Computed values

In2Rh3Mg (P-3m1) by PBEsol+DMFT -> max. long-lived d moment (PM state) 0.038 Bohr magnetons, highest instantaneous on-site magnetic moment of the d electrons 1.113 Bohr magnetons, QP mass enhancement 1.131
Ga3Ni4Y2Si (P-4m2), neutral nickel-on-gallium antisite (Ni_Ga) (4-fold site), 30-atom simulation cell, with respect to the elemental phases by GGA-PBEsol -> formation enthalpy 0.87 eV
Al2CuSc3(101) slab (P4/mmm), 15.3 Å thin film by HISS -> density of states within about 0.2 eV of the Fermi energy 0.389 states/eV per atom
Ag5Pd2(001) slab (C2/c), 3.7 Å thin film by HSE (remark: doubtful: it includes the strain energy of another functional's geometry) -> surface formation energy 1.13 J/m²
Sr2RaS3 (P-3m1), neutral sulfur vacancy defect (Vac_S) (next to 6 Sr), 24-site supercell by r²SCAN -> net spin magnetization integrated over the cell 0.000 Bohr magnetons, largest on-site spin moment 0.000 Bohr magnetons
Sn2MgNa6(010) slab (C2/m), 10.9 Å thin film by SOGGA -> work function Φ 3.23 eV
Co3Ta2Si (P63/mmc) by MACE-MPA-0 (machine-learned potential) -> formation energy -0.50 eV atom⁻¹
SnPb5S4Se2(10-10) slab (P-3m1), 10.9 Å thin film by HSE -> theoretical Eg^dir 1.215 eV
Al6CuNi4Rh (Amm2) by BEEF-vdW -> density of states within about 0.4 eV of the Fermi energy 0.385 states/eV per atom
Bi2CdSrK2 (P-4m2) by GGA-PBEsol -> atomic volume 37.4 Å3/atom
SnBe2GeP4(100) slab (I-4), 5.3 Å thin film by HSE (remark: doubtful: the cells may differ in a second way, such as a distortion that only some of them made, so their differences needn't come from the stated change) -> theoretical Eg^dir 1.024 eV
GeSb4STe6 (P-3m1), antimony-site cadmium (Cd_Sb) (next to 6 Te), 1 in every 16 substituted by PET-OMat-S (machine-learned potential) (remark: doubtful: it includes the strain energy of another functional's geometry) -> energy of substitution -0.34 eV
Sn2TaTi3(10-10) slab (P-3m1), 8.1 Å thin film by GGA-PBEsol -> work function Φ 4.24 eV
Cd5SSe2Te2(010) slab (Cm), 8.8 Å thin film by HISS -> theoretical Eg 2.52 eV
AlPd2LaMg(100) slab (P4/nmm), 6.4 Å thin film by HISS (remark: doubtful: it includes the strain energy of another functional's geometry) -> surface formation energy 1.10 J/m²
Ir5InGa4 (P4/mmm), (110) surface, 6.3 Å film by vdW-DF2 -> density of states within about 0.2 eV of the Fermi energy 0.579 states/eV per atom